First-principles data

1. TiRuTe (F-43m, #216), using the TiFeTe cell parameters: PBEsol ⟨dNN⟩ 2.515 angstrom, mean bond length between the Ru site and its 8 nearest neighbours 2.515 angstrom